According to HSE06, monoclinic Cs5IO6 (C2/m) has a calculated minimum direct band gap of 3.12 eV, a calculated band gap with SOC of 3.10 eV and a calculated smallest direct gap including spin–orbit coupling (SOC) of 3.12 eV.
At the HSE06 level, rhombohedral silver manganese palladium chloride Ag2MnPdCl6 (R3) shows a calculated minimum direct band gap of 2.34 eV.
At the HSE06 level, CaCuO2 (Cmmm) shows a calculated minimum direct band gap of 3.39 eV.
At the HSE06 level, rhombohedral barium manganese ruthenium oxide Ba3Mn2RuO9 (R3m) shows a calculated minimum direct band gap of 1.85 eV.